Simulation summary

[MS0] Co2Ga3 (space group P-3m1): calculated energy band gap = 0.00 eV
[rVV10] cobalt thiogallate (space group P-3m1): mean atomic volume = 19.7 Å3/atom
[PBEsol] AlAgBaF6 (space group P312), at 3 GPa: mean atomic volume = 15.4 Å3/atom
[HSEsol] C4H9N7 (space group P21/m), at 8 GPa: average electron effective mass = 2.15 m_0
[vdW-DF-cx] MgSrSi4 (space group P6/mmm): mean atomic volume = 19.6 Å3/atom
[PBEsol] NiCoRuV (space group Pmmm): mean atomic volume = 11.5 Å3/atom
[HSE06] Heusler Co2MnGe, ε_biax = -3% in the (001) plane: mean atomic volume = 11.4 Å3/atom
[GW (G0W0 from r2SCAN)] Pb3ZnO4 (space group Amm2): calculated energy band gap = 1.01 eV
[rMS-RPBEl] AlScCs2C4O12 (space group P-1): mean atomic volume = 15.0 Å3/atom
[HSE06] IrCo5Ti6 (space group Immm), under uniaxial strain of -2% in the [010] direction: magnetic moment per atom = 0.45 μ_B/atom
[HSE06] ZrTa3Pt2Ge4 (space group P1), P1 order with 50% unlike pairs: calculated energy band gap = 0.00 eV
[HSE06] Al4ZnAs4S (space group R3m), ε_biax = -3.6% in the (0001) plane: average electron effective mass = 0.32 m_0